Hole carriers in HgAs₂O₆ (P3̄1m) was studied in r2SCAN with spin–orbit coupling, where its max. power factor/τ (T = 300 K) equals 60 ×10¹⁰ W/(m K² s), its max. power factor/τ (T = 600 K) equals 100 ×10¹⁰ W/(m K² s) and its max. power factor/τ (T = 900 K) equals 120 ×10¹⁰ W/(m K² s).

Electrons in Hg3O2Cl2 (P21/c) was studied in HSE06 with spin–orbit coupling, where its max. power factor/τ (T = 300 K) equals 2.1 ×10¹⁰ W/(m K² s), its max. power factor/τ (T = 600 K) equals 5.8 ×10¹⁰ W/(m K² s) and its max. power factor/τ (T = 900 K) equals 10 ×10¹⁰ W/(m K² s).

Within r2SCAN with spin–orbit coupling, hole carriers in alpha-KNO₃ (Pnma) (remark: The holes are so heavy that they may hop rather than move in bands, which the calculation assumes) is found to have a max. power factor/τ (T = 300 K) of 13 ×10¹⁰ W/(m K² s), a max. power factor/τ (T = 600 K) of 15 ×10¹⁰ W/(m K² s) and a max. power factor/τ (T = 900 K) of 13 ×10¹⁰ W/(m K² s).

Hole carriers in Ca₂ZnSbN (P4/mmm) was studied in HSE06 with spin–orbit coupling, where its max. power factor/τ (T = 300 K) equals 2.7 ×10¹⁰ W/(m K² s), its max. power factor/τ (T = 600 K) equals 8.6 ×10¹⁰ W/(m K² s) and its max. power factor/τ (T = 900 K) equals 15 ×10¹⁰ W/(m K² s).

Hole carriers in Sn₂Se₃S (P1̄) was studied in HSE06 with spin–orbit coupling, where its max. power factor/τ (T = 300 K) equals 34 ×10¹⁰ W/(m K² s), its max. power factor/τ (T = 600 K) equals 50 ×10¹⁰ W/(m K² s) and its max. power factor/τ (T = 900 K) equals 58 ×10¹⁰ W/(m K² s).

Electrons in the conduction band of BaUSi₂O₈ (Cmcm) was studied in r2SCAN with spin–orbit coupling (remark: The electrons are so heavy that they may hop rather than move in bands, which the calculation assumes), where its max. power factor/τ (T = 300 K) equals 0.18 ×10¹⁰ W/(m K² s), its max. power factor/τ (T = 600 K) equals 0.15 ×10¹⁰ W/(m K² s) and its max. power factor/τ (T = 900 K) equals 0.25 ×10¹⁰ W/(m K² s).

Within r2SCAN with spin–orbit coupling, electrons in Ag2BeSnS4 (I-42m) (remark: The undoped crystal's own electrons and holes change the coefficient by 10 μV/K or more up to 10¹⁸ per cm³ at 900 K, and the second set's often at heavier doping and lower temperature too. Those values hang on the gap, and on giving electrons and holes the same relaxation time. r2SCAN usually makes a gap too narrow. HSE06 gives these bands a gap of 1.45 eV) is found to have a max. power factor/τ (T = 300 K) of 4.9 ×10¹⁰ W/(m K² s), a max. power factor/τ (T = 600 K) of 15 ×10¹⁰ W/(m K² s) and a max. power factor/τ (T = 900 K) of 28 ×10¹⁰ W/(m K² s).

Within r2SCAN with spin–orbit coupling, electrons in the conduction band of FePTe (P2₁/c) (remark: The undoped crystal's own electrons and holes change the coefficient by 10 μV/K or more up to 10¹⁹ per cm³ at 900 K, and the second set's often at heavier doping and lower temperature too. Those values hang on the gap, and on giving electrons and holes the same relaxation time. r2SCAN usually makes a gap too narrow) is found to have a max. power factor/τ (T = 300 K) of 37 ×10¹⁰ W/(m K² s), a max. power factor/τ (T = 600 K) of 57 ×10¹⁰ W/(m K² s) and a max. power factor/τ (T = 900 K) of 65 ×10¹⁰ W/(m K² s).

Within HSE06 with spin–orbit coupling, hole carriers in AgHg₂AlSe₄ (I4̄2m) is found to have a maximum PF/τ at room temperature with a Seebeck coefficient of at least 100 μV/K in magnitude of 13 ×10¹⁰ W/(m K² s).

Hole carriers in YAgTe₂ (P4̄2₁m) was studied in r2SCAN with spin–orbit coupling (remark: The undoped crystal's own electrons and holes change the coefficient by 10 μV/K or more up to 10¹⁸ per cm³ at 900 K, and the second set's often at heavier doping and lower temperature too. Those values hang on the gap, and on giving electrons and holes the same relaxation time. r2SCAN usually makes a gap too narrow. HSE06 gives these bands a gap of 1.38 eV), where its maximum PF/τ at room temperature with a Seebeck coefficient of at least 100 μV/K in magnitude equals 6.0 ×10¹⁰ W/(m K² s) and its maximum PF/τ at 600 K with a Seebeck coefficient of at least 100 μV/K in magnitude equals 21 ×10¹⁰ W/(m K² s).

Within HSE06 with spin–orbit coupling, hole carriers in Ge₂SeS₃ (Cm) is found to have a max. power factor/τ (T = 300 K) of 16 ×10¹⁰ W/(m K² s), a max. power factor/τ (T = 600 K) of 29 ×10¹⁰ W/(m K² s) and a max. power factor/τ (T = 900 K) of 32 ×10¹⁰ W/(m K² s).

Within r2SCAN with spin–orbit coupling, electrons in the conduction band of ZrAl3-type Pd₃In (remark: The undoped crystal's own electrons and holes change the coefficient by 10 μV/K or more up to 10²¹ per cm³ at 300 K, up to 10²¹ at 600 K and up to 10²¹ at 900 K, and the second set's often at heavier doping and lower temperature too. Those values, of which some even have their sign reversed, hang on the overlap, and on giving electrons and holes the same relaxation time) is found to have a max. power factor/τ (T = 300 K) of 0.0071 ×10¹⁰ W/(m K² s), a max. power factor/τ (T = 600 K) of 0.93 ×10¹⁰ W/(m K² s) and a max. power factor/τ (T = 900 K) of 10 ×10¹⁰ W/(m K² s).